According to r2SCAN meta-GGA, AuBaPdYZr (space group I4/mmm) has a crystallographic density Dx of 6.96 g/cc, an E_compound − E_competing phases of 45 meV/atom, a cohesion energy of 4.52 eV per atom and a density of states at the Fermi level of 0.62 per eV per atom. At the r²SCAN+rVV10 level, Mo13N12P3 (space group P-62m) (no spin) shows a crystallographic density Dx of 8.04 g/cc, a cohesion energy of 5.76 eV per atom and a density of states at the Fermi level of 0.266 per eV per atom.